Computed values

Q: What does r2SCAN on PBEsol geometries give for randomly located aluminum vacancy defects (V_Al) in AlZr (Cmcm) (12% of Al sites, equivalent to 6.2 per 100 total lattice sites) (remark: run without spin, though such a defect may be magnetic)?
A: The approximate percentage of the projected density of states at EF on Zr atoms is 93 % and the approximate percentage of the projected density of states at EF on Al atoms is 7 %.